Calculated properties

HSE06 hybrid DFT gives Pb2CdS3 [I4/mmm] (+1.5% biaxial strain in the (110) plane, other dimensions held) a mean NN distance of 2.662 Å, a minimum distance from S to its nearest neighbors of 2.582 Å and a longest S–neighbour distance in the first coordination sphere of 3.444 Å.
SevenNet-0 (machine-learned potential) gives Ag7Ga3 [C2/m] a compression modulus of 76 GPa.